Computed values

Calculations on SrLa (space group P-3) (spin-restricted) with r²SCAN yield a volumetric mass density of 4.02 g cm⁻³, a cohesive energy per atom of 2.85 eV atom⁻¹ and a density of states at the Fermi energy of 1.529 per eV per atom.

Calculations on Sb2Se2S (space group R-3m) with r²SCAN+rVV10 yield a volumetric mass density of 5.50 g cm⁻³, an E_compound − E_competing phases of 24 meV atom⁻¹ and a cohesive energy per atom of 3.09 eV atom⁻¹.

Calculations on TiCF7 (space group P-1) with r²SCAN+U+rVV10 yield a volumetric mass density of 2.66 g cm⁻³ and an E_compound − E_competing phases of 80 meV atom⁻¹.

With r²SCAN, we obtain for Ir6Ge (space group P2_1/m) a volumetric mass density of 19.75 g cm⁻³, an E_compound − E_competing phases of 32 meV atom⁻¹, a cohesive energy per atom of 6.72 eV atom⁻¹ and a density of states at the Fermi energy of 0.75 per eV per atom.

Calculations on BaLa3O3 (space group P4/nmm) with r²SCAN yield a volumetric mass density of 5.84 g cm⁻³, an E_compound − E_competing phases of 41 meV atom⁻¹, a cohesive energy per atom of 5.78 eV atom⁻¹ and a density of states at the Fermi energy of 0.55 per eV per atom.

Calculations on ZnB4Sb3 (space group P1) with r²SCAN+rVV10 yield a volumetric mass density of 5.49 g cm⁻³, an E_compound − E_competing phases of 80 meV atom⁻¹, a cohesive energy per atom of 4.35 eV atom⁻¹ and a density of states at the Fermi energy of 0.12 per eV per atom.

With r²SCAN+U+rVV10, we obtain for Bi2FePdO6 (space group P1) a volumetric mass density of 8.84 g cm⁻³ and an E_compound − E_competing phases of 28 meV atom⁻¹.

With r²SCAN, we obtain for Fe5Be2Si (space group I4/mcm) a volumetric mass density of 6.40 g cm⁻³, a cohesive energy per atom of 4.62 eV atom⁻¹ and a density of states at the Fermi energy of 0.305 per eV per atom.

With r²SCAN+rVV10, we obtain for ScMnInBi3 (space group P3m1) a volumetric mass density of 8.59 g cm⁻³, an E_compound − E_competing phases of 35 meV atom⁻¹, a cohesive energy per atom of 3.28 eV atom⁻¹ and a density of states at the Fermi energy of 0.37 per eV per atom.

Calculations on MnGaB (space group C2/m) with r²SCAN yield a volumetric mass density of 6.18 g cm⁻³, an E_compound − E_competing phases of 99 meV atom⁻¹, a cohesive energy per atom of 4.30 eV atom⁻¹ and a density of states at the Fermi energy of 0.34 per eV per atom.

Calculations on L10 MnGa with r²SCAN yield a volumetric mass density of 7.33 g cm⁻³, an E_compound − E_competing phases of -50 meV atom⁻¹, a cohesive energy per atom of 3.27 eV atom⁻¹ and a density of states at the Fermi energy of 0.33 per eV per atom.

With r²SCAN+rVV10, we obtain for Gd2SnO5 (space group Cm) a volumetric mass density of 7.96 g cm⁻³, an E_compound − E_competing phases of 27 meV atom⁻¹ and a cohesive energy per atom of 6.42 eV atom⁻¹.

With r²SCAN+U, we obtain for CuCoB2O5 (space group P-1) a volumetric mass density of 4.18 g cm⁻³ and an E_compound − E_competing phases of 73 meV atom⁻¹.

When Co2B (I4/mcm) is measured, the density is 8100 kg/m³. With r²SCAN, we obtain for dicobalt boride (Co2B) (space group I4/mcm) a volumetric mass density of 8.29 g cm⁻³, an E_compound − E_competing phases of 9 meV atom⁻¹, a cohesive energy per atom of 5.40 eV atom⁻¹ and a density of states at the Fermi energy of 0.41 per eV per atom.

With r²SCAN+rVV10, we obtain for Ta3Bi5 (space group P6/mmm) a volumetric mass density of 11.88 g cm⁻³, an E_compound − E_competing phases of 253 meV atom⁻¹, a cohesive energy per atom of 4.47 eV atom⁻¹ and a density of states at the Fermi energy of 0.41 per eV per atom.

Calculations on Cu3In2Sb4 (space group C2/m) with r²SCAN+rVV10 yield a volumetric mass density of 7.31 g cm⁻³, an E_compound − E_competing phases of 80 meV atom⁻¹, a cohesive energy per atom of 3.22 eV atom⁻¹ and a density of states at the Fermi energy of 0.29 per eV per atom.

Calculations on Na2TcPb (space group P3m1) with r²SCAN yield a volumetric mass density of 5.73 g cm⁻³, an E_compound − E_competing phases of 46 meV atom⁻¹, a cohesive energy per atom of 2.95 eV atom⁻¹ and a density of states at the Fermi energy of 0.49 per eV per atom.

With r²SCAN+rVV10, we obtain for Wadsley–Roth Nb9VO25 a volumetric mass density of 4.52 g cm⁻³, an E_compound − E_competing phases of 5 meV atom⁻¹ and a cohesive energy per atom of 6.78 eV atom⁻¹.

Calculations on KFe3Mo2O11 (space group P321) with r²SCAN+U yield a volumetric mass density of 3.76 g cm⁻³ and an E_compound − E_competing phases of 129 meV atom⁻¹.

With r²SCAN, we obtain for Sr2Ge3 (space group P-1) a volumetric mass density of 4.60 g cm⁻³, a cohesive energy per atom of 3.65 eV atom⁻¹ and a density of states at the Fermi energy of 0.328 per eV per atom.

With GGA-PBEsol, we obtain for Ti3Nb2Mn6Al (space group P-3m1) a volumetric mass density of 7.19 g cm⁻³, an E_compound − E_competing phases of 69 meV atom⁻¹ and a density of states at the Fermi energy of 1.01 per eV per atom.

Experimentally, NaBeSb (P63/mmc) has a density of 3.71 g/cm³ (Ni2In type, directly measured density). Calculations on NaBeSb (space group P6_3/mmc) with r²SCAN yield a volumetric mass density of 3.68 g cm⁻³ and a cohesive energy per atom of 2.78 eV atom⁻¹.

Calculations on Sc2Fe3Si3 (space group C2/m) (spin-restricted) with r²SCAN yield a volumetric mass density of 5.10 g cm⁻³, a cohesive energy per atom of 4.92 eV atom⁻¹ and a density of states at the Fermi energy of 0.634 per eV per atom.

With r²SCAN+rVV10, we obtain for NiGaS2 (space group I212121) a volumetric mass density of 4.50 g cm⁻³, an E_compound − E_competing phases of 52 meV atom⁻¹, a cohesive energy per atom of 4.14 eV atom⁻¹ and a density of states at the Fermi energy of 0.07 per eV per atom.